Simulation summary

We ran vdW-DF-cx on Ba2BiInSe5 (space group Cmc21) and found that its formation energy is -1.3 eV/atom.